First-principles data

formula & symmetry & system & method & remark & result \\
\hline
LaIrSi-type BaPtAs & - & p-type carriers & r2SCAN + SOC & The undoped crystal's own electrons and holes change the coefficient by 10 μV/K or more up to 10²¹ per cm³ at 300 K, up to 10²¹ at 600 K and up to 10²¹ at 900 K, and the second set's often at heavier doping and lower temperature too. Those values, of which some even have their sign reversed, hang on the overlap, and on giving electrons and holes the same relaxation time. r2SCAN can close a real gap. HSE06 gives these bands no gap & thermopower S with 1e+18 carriers/cm³ at 900 K -8 μV K⁻¹; thermopower S with 1e+19 carriers/cm³ at 900 K -8 μV K⁻¹; thermopower S with 1e+20 carriers/cm³ at 900 K -5 μV K⁻¹; thermopower S with 1e+21 carriers/cm³ at 900 K 9 μV K⁻¹ \\
ordered ZnSn$_{0.5}$Ge$_{0.5}$P$_2$ & I$\bar{4}$ & for T = 300 K & r2SCAN & - & phonon frequency below which 50% of the heat is carried for a grain size of 100 nm 73 cm⁻¹; phonon frequency below which 90% of the heat is carried for a grain size of 100 nm 144 cm⁻¹ \\